First-principles data

formula  case  method  remark  result
the reaction SiH3N(CH3)2* → SiH2N(CH3)2* + H* on Si-terminated PtSi(011) (axes b < a < c) precovered with 5.1 F per nm²  1.58 nm² cell  rev-vdW-DF2  this method missed its lab check on clean surfaces' barriers; the surface itself rearranges; the layer rearranges into a higher form than its reference, and a lower one may exist; DFT didn't follow the whole path  activation barrier from the adsorbed reactant 0.40 eV; energy of the transition state less that on the clean surface, both relative to the gas 0.74 eV
reaction Rh(acac)(cod)* → Rh(cod)* + acac* on Rh(211) precovered with 4.5 Si per nm²  1.78 nm² cell, acac: acetylacetonate, cod: 1,5-cyclooctadiene  RPBE//rev-vdW-DF2  only an estimate, as no saddle converged  activation barrier from the adsorbed reactant 0.38 eV; energy of the transition state relative to the gas-phase reactant 0.18 eV
SiF2I2* → SiF2I* + I* elementary reaction on Si-terminated ZrSi2 ((021) facet, axes c < a < b)  -  optB88-vdW//rev-vdW-DF2  the same calculation in rev-vdW-DF2 missed its lab check; the saddle has no imaginary mode on a rigid slab; the saddle is mainly another motion than the bond's breaking  activation barrier from the adsorbed reactant 0.04 eV; energy of the transition state relative to the gas-phase reactant -0.64 eV
decomposition of adsorbed Co(PF3)2 to adsorbed Co(PF3) and adsorbed PF3 on Co/Si-terminated CoSi2(110)  -  rev-vdW-DF2  this method missed its lab check  activation barrier from the adsorbed reactant 0.39 eV
SiHCl3* dissociation into SiCl3* and H* on the Si-terminated (112) surface of tetragonal MoSi2 with 14.5 preadsorbed F atoms per nm²  1.24 nm² cell  RPBE//rev-vdW-DF2  the surface itself rearranges; the layer has a lower arrangement that the search missed; the layer rearranges into a higher form than its reference, and a lower one may exist; may include a further rebuilding of the surface; the reactant is unbound in this method, so this means little  activation barrier from the adsorbed reactant 2.26 eV
reaction CO* → C* + O* on Al/Co-terminated CoAl(110) precovered with 6.6 AlCl per nm²  0.91 nm² cell  r²SCAN+rVV10//rev-vdW-DF2  the same calculation in rev-vdW-DF2 missed its lab check on clean surfaces' barriers; the slab's lower magnetic state isn't used  activation barrier from the adsorbed reactant 2.11 eV; reverse activation barrier from the separately adsorbed products 1.67 eV; energy of the transition state less that on the clean surface, both relative to the gas 0.19 eV
elementary step CCH2CHCCCHCHC* + * → CH2CHCCCHCHC* + C* on Ir(100)  -  optB88-vdW//rev-vdW-DF2  the same calculation in rev-vdW-DF2 missed its lab check  activation barrier from the adsorbed reactant 1.68 eV
reaction Hf(N(CH3)2)(Cp)* → Hf(Cp)* + N(CH3)2* on Hf/N-terminated HfN(100)  -  optB88-vdW//rev-vdW-DF2  the same calculation in rev-vdW-DF2 missed its lab check  activation barrier from the adsorbed reactant 1.63 eV